## monoclinic gallium sesquioxide, H_i-O_i pair, net spin 1 μB at charge +2 and 0 μB at charge +1
HISS results
remark: the pair isn't bound at some charges; the host also self-traps holes; such values missed their lab check
vertical photoionization energy (hole release from charge +2): 3.29 eV

## rutile titanium(IV) oxide, Mn_Ti, net spin 4 μB at charge -1 and 5 μB at charge -2
hybrid DFT (HSE06) results
remark: depends on the cell's size; such energies were too low in their lab check
vertical photoionization energy (electron release from charge -2): 2.34 eV

## monoclinic zirconium(IV) oxide in P21/c, No. 14, Tc_Zr, net spin 0 μB at charge +3 and 1 μB at charge +2
DFT (r2SCAN) results
remark: the host also self-traps holes; such energies were too low in their lab check
vertical photoionization energy (hole release from charge +3): 1.01 eV

## tetragonal strontium titanium trioxide in I4/mcm, No. 140, Ti-site vanadium, net spin 1 μB at charge 0 and 2 μB at charge -1
DFT (r2SCAN) results
remark: depends on the cell's size; may include a distortion of the host itself; such energies were too low in their lab check
vertical photoionization energy (electron release from charge -1): 0.99 eV
vertical emission energy if radiative (hole capture at charge -1): 1.31 eV

## hexagonal lanthanum sesquioxide in P-3m1, No. 164, Ti_La, net spin 1 μB at charge 0 and 0 μB at charge -1, in a metastable form at charge -1
DD-r2SCAN results
remark: a lower electronic state was found; such values missed their lab check
vertical photoionization energy (electron release from charge -1): 1.64 eV

## wurtzite aluminium nitride in P63mc, No. 186, O_i, net spin 0 μB at charge 0 and 1 μB at charge -1
DFT (r2SCAN) results
remark: one charge is never the lowest (negative U); such energies were too low in their lab check
vertical photoionization energy (electron release from charge -1): 4.08 eV
vertical emission energy if radiative (hole capture at charge -1): 0.82 eV

## c-diindium trioxide, C_O-H_i pair, net spin 1 μB at charge +2 and 0 μB at charge +1
DFT (r2SCAN) results
remark: it has rearranged away from the named sites; one charge is never the lowest (negative U); such energies were too low in their lab check
vertical photoionization energy (electron release from charge +1): 1.11 eV

## HfZrO4 (hafnium zirconate) in Pc, No. 7, Sr_Hf, net spin 2 μB at charge +2 and 1 μB at charge +1
HISS results
remark: the same atoms are lower as another defect; the host also self-traps holes; such values missed their lab check
vertical photoionization energy (hole release from charge +2): 2.54 eV

## 2H-tungsten(IV) selenide, Cl_Se, net spin 0 μB at charge +1 and 1 μB at charge 0
hybrid DFT (HSE06) results
remark: such energies were too low in their lab check
vertical photoionization energy (electron release from charge 0): 0.63 eV
vertical emission energy if radiative (hole capture at charge 0): 0.81 eV

## HfO2 in Pca21, Si on Hf's site, net spin 1 μB at charge -1 and 0 μB at charge -2
DD-r2SCAN results
remark: such values missed their lab check
vertical photoionization energy (electron release from charge -2): 2.65 eV
vertical emission energy if radiative (hole capture at charge -2): 4.23 eV
vertical photoionization energy (hole release from charge -1): 6.84 eV

## elemental silicon-I, Bi_Si-Cl_i pair, net spin 0 μB at charge +2 and 1 μB at charge +1
hybrid DFT (HSE06) results
remark: one charge is never the lowest (negative U); the pair isn't bound at some charges; such energies were too low in their lab check
vertical photoionization energy (electron release from charge +1): 0.73 eV
vertical emission energy if radiative (hole capture at charge +1): 0.41 eV

## low quartz (silicon(IV) oxide), P_Si-P_Si pair, net spin 0 μB at charge +2 and 1 μB at charge +1
DFT (r2SCAN) results
remark: one charge is never the lowest (negative U); the pair isn't bound at some charges; such energies were too low in their lab check
vertical photoionization energy (electron release from charge +1): 6.47 eV
vertical emission energy if radiative (hole capture at charge +1): 0.13 eV

## beta-trisilicon tetranitride, Tc_Si, net spin 1 μB at charge -2 and 0 μB at charge -3, in a metastable form at charge -3
HISS results
remark: one charge is never the lowest (negative U); a lower electronic state was found; such values missed their lab check
vertical photoionization energy (electron release from charge -3): 1.23 eV
vertical emission energy if radiative (hole capture at charge -3): 5.40 eV

## Si2N2O in Cmc21, P on Si's site, net spin 1 μB at charge -2 and 0 μB at charge -3, in a metastable form at charge -2
hybrid DFT (HSE06) results
remark: it has rearranged away from the named sites; one charge is never the lowest (negative U); such energies were too low in their lab check
vertical photoionization energy (electron release from charge -3): 2.14 eV
vertical emission energy if radiative (hole capture at charge -3): 4.45 eV

## 4H-SiC in P63mc, C on Si's site next to F on C's site, on the hexagonal site of Si and the quasi-cubic site of C, net spin 1 μB at charge 0 and 0 μB at charge -1
DD-r2SCAN results
remark: such values missed their lab check
vertical photoionization energy (electron release from charge -1): 1.12 eV
vertical emission energy if radiative (hole capture at charge -1): 2.38 eV

## wurtzite GaN in P63mc, F on N's site next to S on N's site, net spin 0 μB at charge +3 and 1 μB at charge +2, in a metastable form at charge +3
hybrid DFT (HSE06) results
remark: one charge is never the lowest (negative U); the pair isn't bound at some charges; such energies were too low in their lab check
vertical photoionization energy (electron release from charge +2): 2.57 eV
vertical emission energy if radiative (hole capture at charge +2): 0.64 eV

## α-Al2O3 in R-3c, F on O's site, net spin 0 μB at charge +1 and 1 μB at charge 0
HISS results
remark: one charge is never the lowest (negative U); such values missed their lab check
vertical photoionization energy (electron release from charge 0): 3.40 eV
vertical emission energy if radiative (hole capture at charge 0): 6.04 eV